Calculated properties

1. Al<sub>6</sub>PAs<sub>5</sub> (space group P3m1, No. 156): LDA (remark: doubtful: it includes the strain energy of another functional's geometry) formation energy -0.51 eV/atom
2. Sn<sub>2</sub>ZrHfSe<sub>4</sub>Te<sub>4</sub> (space group C2/m, No. 12): LDA (remark: doubtful: it includes the strain energy of another functional's geometry) formation energy -0.61 eV/atom
3. Os<sub>2</sub>TiGe (space group Fm-3m, No. 225): HSE06 formation energy -0.60 eV/atom
4. MgZnCd2S3Se (space group Cm): BEEF-vdW mean electron effective mass 0.16 m_e